Calculated properties

Task: estimate the B2GP-PLYP-D3(BJ)//ωB97X-D3(BJ) result for the gas-phase dissociative electron attachment e⁻ + Te(vinyl)Cl → Te(vinyl)⁻ + Cl (remark: not checked against measurements).
Answer: thermochemical threshold energy at 0 K 0.65 eV

Q: What does B2GP-PLYP-D3(BJ)//ωB97X-D3(BJ) give for the gas-phase ion-pair formation e⁻ + Ir(allyl)2 → Ir(allyl)⁺ + allyl⁻ + e⁻ (remark: not checked against measurements)?
A: The thermochemical threshold energy at 0 K is 10.23 eV.

Task: estimate the r²SCAN-D4//ωB97X-D3(BJ) result for the gas-phase EI fragmentation pathway SiCl3Br + e⁻ → SiCl2Br + Cl⁺ + 2e⁻ (remark: not checked against measurements).
Answer: thermochemical threshold energy at 0 K 17.50 eV

Task: estimate the PBE0-D3(BJ)//ωB97X-D3(BJ) result for the gas-phase dissociative ionization e⁻ + RuEt(CO)2 → Ru(CO)2 + C2H5⁺ + 2 e⁻ (remark: not checked against measurements).
Answer: thermochemical threshold energy at 0 K 10.71 eV